Calculated properties

[r²SCAN] SnTa3P6O24 in R3: net spin moment with SOC = 0.92 μB per formula unit
[r²SCAN] Sc6PdSb2 in P-62m: net spin moment with SOC = 4.54 μB per formula unit
[r²SCAN] Au6Zr5Sc in Cm: net spin moment with SOC = 1.26 μB per formula unit
[r²SCAN+rVV10] IrBa8O2 in C2/m: net spin moment with SOC = 0.61 μB per formula unit
[r²SCAN] Cu3Sr2O4I2 in I4/mmm: net spin moment with SOC = 1.00 μB per formula unit
[r²SCAN] RbBa2TeO6 in P21/c: net spin moment with SOC = 1.00 μB per formula unit
[r²SCAN+rVV10] Pt2Ba6PI3 in C2/m: net spin moment with SOC = 0.00 μB per formula unit
[r²SCAN] Sn2ZnNi8 in Immm: net spin moment with SOC = 1.76 μB per formula unit
[r²SCAN] Sc4Sb3 in C2/m: net spin moment with SOC = 1.43 μB per formula unit
[r²SCAN] IrCa4Sb in C2/c: net spin moment with SOC = 0.22 μB per formula unit
[r²SCAN] Au2K4Rb2O in I4/mmm: net spin moment with SOC = 0.49 μB per formula unit
[r²SCAN] Pt5Rh3 in P4/mmm: net spin moment with SOC = 1.51 μB per formula unit
[r²SCAN+U] TiSn2V3P6O24 in P1: net spin moment with SOC = 5.00 μB per formula unit
[r²SCAN] Ba5AgAu in P21/m: net spin moment with SOC = 0.35 μB per formula unit
[r²SCAN] Ba8RhPt2Zn in P2/m: net spin moment with SOC = 0.06 μB per formula unit
[r²SCAN] BiSn3Ti12 in Pmmm: net spin moment with SOC = 13.48 μB per formula unit
[r²SCAN] SnNi8La3 in R3m: net spin moment with SOC = 0.50 μB per formula unit
[r²SCAN+rVV10] La4SiBi2 in I-42d: net spin moment with SOC = 1.51 μB per formula unit
[r²SCAN+U] WNb9O25 in P4/n: net spin moment with SOC = 0.94 μB per formula unit
[r²SCAN] Sn6V6Nb in P6/mmm: net spin moment with SOC = 1.08 μB per formula unit
[r²SCAN] InAu5Ba12 in Immm: net spin moment with SOC = 0.75 μB per formula unit
[r²SCAN] Ir5Y11O28 in P1: net spin moment with SOC = 1.74 μB per formula unit
[r²SCAN] In2Hf6N in P-3m1: net spin moment with SOC = 1.20 μB per formula unit
[r²SCAN] Sn3PtTi12 in Pmmm: net spin moment with SOC = 0.75 μB per formula unit
[r²SCAN] Cu3PtLa4 in Pmm2: net spin moment with SOC = 0.31 μB per formula unit
[r²SCAN+rVV10] Ru2La5Te2 in Cmce: net spin moment with SOC = 0.71 μB per formula unit
[r²SCAN] Ni2Ta11Se8 in Pnnm: net spin moment with SOC = 0.34 μB per formula unit
[r²SCAN+rVV10] BiPtLa3 in Cmcm: net spin moment with SOC = 0.56 μB per formula unit
[r²SCAN] InAuPd14 in Amm2: net spin moment with SOC = 2.82 μB per formula unit
[r²SCAN+U] Pu2CaK3O9 in Cm: net spin moment with SOC = 0.91 μB per formula unit
[r²SCAN+U] Fe3Pb8F24 in P-1: net spin moment with SOC = 6.00 μB per formula unit
[r²SCAN+U] Pu3RbCs4O12 in I4/mmm: net spin moment with SOC = 2.89 μB per formula unit